Calculated properties

We ran HSE06 + transition-state theory with r²SCAN prefactors on hydrogen interstitial (H_i) in low-density amorphous InGaZnO4, density 5.53 g/cc (168-atom sample no. 4) (remark: a learned potential made the glass; the activation energy is too high, to judge by measurements; corrected for the glass's own relaxation) and found that its log10 of the defect's diffusivity in cm²/s (charge +1, at 100 °C) is -18.7, its log10 of the defect's diffusivity in cm²/s (charge +1, at 200 °C) is -15.1, its log10 of the defect's diffusivity in cm²/s (charge +1, at 300 °C) is -12.8 and its log10 of the defect's diffusivity in cm²/s (charge +1, at 400 °C) is -11.2.